crystal & system & method & remark & energy change from the stoichiometric interface (relative to O2 and N2 at 0 K, uncorrected) [eV per O replaced] \\
\hline
short-circuited TaN(111)/Hf$_{0.5}$Zr$_{0.5}$O$_2$(001)/TaN(111) capacitor with a polar Pca2_1 film and Ta-terminated electrodes & 8 cation planes thick, ordered alloy, rock-salt TaN strained to fit the film, abrupt single-domain model, polarization counted from cubic fluorite, with 1/2 O removed and 1/2 N added for each outermost cation at its top interface, polarized toward the top interface & PBEsol on r²SCAN+rVV10 geometries & not checked against measurements; an electrode reconstructed; an electrode reconstructed in the reference capacitor; includes any change in the interface's reconstruction & 2.12 \\
a shorted capacitor of polar (Pca21) Hf0.5Zr0.5O2 (111) between Rh(111) electrodes & 6 cation planes thick, ordered alloy, fcc Rh strained to fit the film, abrupt single-domain model, polarization counted from cubic fluorite, with 1/2 O removed and 1/2 N added for each outermost cation at its top interface, polarized toward the top interface & LDA on r²SCAN+rVV10 geometries & not checked against measurements; includes any change in the interface's reconstruction & 2.19 \\
ferroelectric o-phase (Pca21) ZrO$_2$ (001) layer between two grounded Mo (110) contacts & 8 cation planes thick, bcc Mo strained to fit the film, abrupt single-domain model, polarization counted from cubic fluorite, with 1/2 O removed and 1/2 N added for each outermost cation at its top interface, polarized toward the top interface & r²SCAN+rVV10 & not checked against measurements; includes any change in the interface's reconstruction & 2.12 \\
short-circuited TiN(111)/Hf$_{0.5}$Zr$_{0.5}$O$_2$(001)/TiN(111) capacitor with a polar Pca2_1 film and Ti-terminated electrodes & 8 cation planes thick, ordered alloy, rock-salt TiN strained to fit the film, abrupt single-domain model, polarization counted from cubic fluorite, with 1/2 O removed and 1/2 N added for each outermost cation at its top interface, polarized toward the top interface & PBEsol with a finer k-mesh on r²SCAN+rVV10 geometries & not checked against measurements; the film became distorted at an interface; the reference film became distorted at an interface; includes any change in the interface's reconstruction & 1.72 \\
polar orthorhombic Hf$_{0.5}$Zr$_{0.5}$O$_2$(111) thin film (space group Pca2_1) with platinum (111) top and bottom electrodes shorted together & 6 cation planes thick, ordered alloy, fcc Pt strained to fit the film, abrupt single-domain model, polarization counted from cubic fluorite, with 1/2 O removed and 1/2 N added for each outermost cation at its top interface, polarized toward the top interface & RPBE on r²SCAN+rVV10 geometries & not checked against measurements; an electrode reconstructed; an energy is sensitive to the k-mesh; an electrode reconstructed in the reference capacitor; includes any change in the interface's reconstruction & 3.27 \\